DFT results

Calculations on La2TaPt4Si3 [P-4m2] with PBEsol yield a lowest optical-branch frequency at the BZ center (negative for an imaginary mode) of 64.29 cm-1.
With PBEsol, we obtain for Mg2Zn3S4Te [R3m, no. 160] a lowest optical-branch frequency at the BZ center (negative for an imaginary mode) of 22.82 cm-1, a photon energy at which the absorption coefficient reaches 10 μm⁻¹ of 3.279 eV, a R(589 nm) of 21.91 %, an optical constant n at 589 nm of 2.758, an extinction coefficient κ (λ = 589 nm) of 0.068 and an optical constant n at 193 nm of 2.140.
With rVV10, we obtain for gray arsenic (+2% uniaxial strain along [1-100], other dimensions held) a lowest optical-branch frequency at the BZ center (negative for an imaginary mode) of 169.2 cm-1.
Calculations on RbNiO6I [P312, no. 149] with PET-OMAD-S (machine-learned potential) yield a lowest optical-branch frequency at the BZ center (negative for an imaginary mode) of 69.84 cm-1.
Calculations on RaSnF6 [R-3] with PET-MAD-S 1.6+D3(BJ) (machine-learned potential) yield a lowest optical-branch frequency at the BZ center (negative for an imaginary mode) of 82.40 cm-1.
With PBEsol, we obtain for ZnPd2In [P4/mmm] a lowest optical-branch frequency at the BZ center (negative for an imaginary mode) of 99.08 cm-1.
With PET-MAD-S 1.6 (machine-learned potential), we obtain for Mg3Y3RhAgZn [P-6, no. 174] a lowest optical-branch frequency at the BZ center (negative for an imaginary mode) of 80.47 cm-1.
With PET-MAD-S 1.6 (machine-learned potential), we obtain for AuAg4 [I4/mmm, no. 139] a lowest optical-branch frequency at the BZ center (negative for an imaginary mode) of 53.41 cm-1.
Calculations on ScPt2Ga [P4/mmm, no. 123] with PBEsol yield a lowest optical-branch frequency at the BZ center (negative for an imaginary mode) of 89.16 cm-1.
With PET-OMat-S (machine-learned potential), we obtain for GaN4 [C2/m, no. 12] a lowest optical-branch frequency at the BZ center (negative for an imaginary mode) of 174.6 cm-1.
Calculations on Ba3CaSi2O9 [P-3m1] with MACE-MPA-0 (machine-learned potential) yield a lowest optical-branch frequency at the BZ center (negative for an imaginary mode) of -314.8 cm-1.
Calculations on antifluorite magnesium stannide with PET-OMat-S (machine-learned potential) yield a lowest optical-branch frequency at the BZ center (negative for an imaginary mode) of 174.5 cm-1.
With rVV10, we obtain for C3H3IN2O3 [P21/m, no. 11] a lowest optical-branch frequency at the BZ center (negative for an imaginary mode) of 35.46 cm-1.
Calculations on Mn13Sn3 [Pm-3m, no. 221] with PET-OMat-S (machine-learned potential) yield a lowest optical-branch frequency at the BZ center (negative for an imaginary mode) of 91.79 cm-1.
Calculations on InAl2B2BiSb4 [Imm2, no. 44] with MACE-MPA-0 (machine-learned potential) yield a lowest optical-branch frequency at the BZ center (negative for an imaginary mode) of 21.66 cm-1.
With PET-MAD-S 1.6 (machine-learned potential), we obtain for Ti2TaRu3 [Cmmm] a lowest optical-branch frequency at the BZ center (negative for an imaginary mode) of 101.3 cm-1.
With PET-OMat-S (machine-learned potential), we obtain for HgCd6S7 [R3m, no. 160] a lowest optical-branch frequency at the BZ center (negative for an imaginary mode) of 20.73 cm-1.
With r2SCAN, we obtain for KLaSSe [R3m] a lowest optical-branch frequency at the BZ center (negative for an imaginary mode) of 94.15 cm-1.
Calculations on V6SnSb [Pm-3, no. 200] with HISS yield a lowest optical-branch frequency at the BZ center (negative for an imaginary mode) of 102.5 cm-1.
With PET-OMat-S (machine-learned potential), we obtain for V2Re2C3 [C2/m] a lowest optical-branch frequency at the BZ center (negative for an imaginary mode) of 35.18 cm-1.
Calculations on CoPd2NiSi4 [Pm] with MACE-MPA-0 (machine-learned potential) yield a lowest optical-branch frequency at the BZ center (negative for an imaginary mode) of 95.38 cm-1.
Calculations on Ta5W4 [I4/mmm, no. 139] with PET-OMat-S (machine-learned potential) yield a lowest optical-branch frequency at the BZ center (negative for an imaginary mode) of 91.70 cm-1.
Calculations on C8H6F3NO [P-1, no. 2] with r2SCAN+D3(BJ) yield a lowest optical-branch frequency at the BZ center (negative for an imaginary mode) of 40.67 cm-1.
Calculations on bismuth selenoiodide (BiSeI) [P21/m, no. 11] with SevenNet-l3i5+D3(BJ) (machine-learned potential) yield a lowest optical-branch frequency at the BZ center (negative for an imaginary mode) of 36.11 cm-1.